Calculated properties

Calculations on CaH<sub>12</sub>O<sub>6</sub>I<sub>2</sub> [P321] with LAK yield a mean electron effective mass of 0.37 m_e.
With PW91, we obtain for L12 Pd<sub>3</sub>Fe [Pm-3m] ((001) in-plane biaxial strain of -1.2%) a density of states within about 0.2 eV of the Fermi level of 0.725 states/eV per atom, a mean Fermi velocity of 3.328 10⁵ m/s, a spin polarisation near the Fermi level of -43.52 % and a largest spin moment on one atom of 3.354 μB. Experiment gives unstrained Pd3Fe (AuCu3 type, Pm-3m) an ordered moment of 2.73 μB (for Fe, literature value, atomic order possibly incomplete).
Calculations on GaAl<sub>2</sub>N<sub>3</sub> [Immm] (+0.8% [100] uniaxial strain) with PBEsol+D3(BJ) (remark: doubtful) yield a hole mass (harmonic mean over directions) of 0.734 m_e.
With HSE06@PBE, we obtain for an atomically thin sheet of In<sub>2</sub>SeS a calculated band gap of 2.35 eV.
With PBE, we obtain for Zr<sub>3</sub>N<sub>4</sub> [Fd-3m] (remark: doubtful) a mean electronic relative permittivity of 10.55 and a long-wavelength refractive index (mean over directions) of 3.248. Experimentally, Zr3N4 (phase not stated) has a refractive index of 3.2.
With PBE+D3(BJ), we obtain for InAlS<sub>3</sub> [Cm] (-3% [010] uniaxial strain) a volume of 20.3 Å³/atom.
With LDA, we obtain for RuIrO<sub>4</sub> [Cmmm] a bulk modulus of 324 GPa.
Calculations on Sc4SeTe5 [Cm] (at 4 GPa) with rev-vdW-DF2 yield a volume of 25.1 Å³/atom.
With rev-vdW-DF2, we obtain for CdSiAsCl [P3m1] a density of 4.067 g/cm³, a mean distance to the nearest neighbour of 2.534 Å, a lattice constant a of 4.162 Å, a lattice constant c of 13.65 Å and a mean distance from the As site to its first shell of neighbours of 2.518 Å.
Calculations on Pd<sub>2</sub>Ni<sub>3</sub>Si<sub>3</sub>As<sub>6</sub> [I-43m] with PBE yield a lattice constant a of 9.973 Å.
Calculations on NiZnGe2 [P-3m1] with PBEsol yield a formation energy of -0.16 eV/atom.
Calculations on W<sub>2</sub>SSe<sub>3</sub> [P3m1] with PET-OMat-S (machine-learned potential) (remark: doubtful: it includes the strain energy of another functional's geometry) yield a formation energy of -0.60 eV/atom.